Formula & Symmetry & System & Method & Remark & Net p spin on the atom (in its PAW sphere) [electrons] \\
\hline
θ-alumina & C2/m & gallium–magnesium defect pair (Ga_Al–Mg_Al), charge 0, spin 1/2, on the Al site with 4 O at a mean 1.77 Å and the Al site with 6 O at a mean 1.93 Å, about C1 symmetry, nucleus: O with 3 Al at 1.77 to 1.87 Å, 2.65 Å from the atom with the most spin & hybrid DFT (HSE06) & HSE06, which gave the structure, may spread the hole too far & 0.045 \\
MgO (magnesium oxide) & - & boron–vacancy defect pair (B_Mg–V_O), charge +2, spin 1/2, about Cs symmetry, nucleus: O with 6 Mg at 2.05 to 2.12 Å, 2.1 Å from the atom with the most spin, mean of 2 alike & hybrid DFT (HSE06) & - & 0.017 \\
wurtzite GaN & P63mc & Li on Ga's site next to P on N's site, charge +1, spin 1/2, about C1 symmetry, nucleus: Li with 3 N at 1.88 to 2.00 Å, 1 P at 2.28 Å and 3 Ga at 2.49 to 2.72 Å, part of the defect, 2.28 Å from the atom with the most spin & hybrid DFT (HSE06) & this charge is never the stable one & -0.001 \\
monoclinic HfO2 & P21/c & Lu on Hf's site next to S on O's site, charge 0, spin 1/2, on the O site with 3 Hf at a mean 2.08 Å, about C1 symmetry, nucleus: O with 3 Hf at 2.08 to 2.15 Å, 2.57 Å from the atom with the most spin & hybrid DFT (HSE06) & this charge is never the stable one & 0.023 \\
m-zirconia & - & substitutional chromium impurity at the zirconium site, charge -1, spin 3/2, about C1 symmetry, nucleus: O with 1 Cr at 2.05 Å and 2 Zr at 2.06 to 2.14 Å, 2.05 Å from the atom with the most spin & hybrid DFT (HSE06) & - & -0.009 \\
AlN (aluminum nitride) & - & scandium–nitrogen defect pair (Sc_Al–N_i), charge +2, spin 1/2, about Cs symmetry, nucleus: N with 1 N at 1.18 Å, 1 Al at 1.93 Å and 1 Sc at 2.34 Å, part of the defect and with the most spin, mean of 2 alike & hybrid DFT (HSE06) & - & 0.263 \\
β-Ga2O3 & C2/m & Mg on Ga's site next to Si on Ga's site, charge +1, spin 1/2, on the Ga site with 4 O at a mean 1.84 Å and the Ga site with 6 O at a mean 2.00 Å, about C1 symmetry, nucleus: O with 3 Ga at 1.85 to 1.94 Å, 2.72 Å from the atom with the most spin & hybrid DFT (HSE06) & - & 0.039 \\